A surface Al atom (bonded to 3 O, and to F of the adsorbate; 0.2 Å above the adsorbate-free surface's top heavy atom) beside intact adsorbed CF3COOH on bare α-Al2O3(0001) (coverage 0.73 per nm²) was studied in PBEsol ΔSCF on r2SCAN+rVV10 geometries (remark: its lab check passed, but had no case like this; its calibration, in a metal, may not carry over; at best metastable, as a reacted form is lower; a bond of the surface opens), where its EB(Al 2p3/2) (adsorbate-free surface E_vac = 0, calibrated to one experimental line) equals 78.84 eV.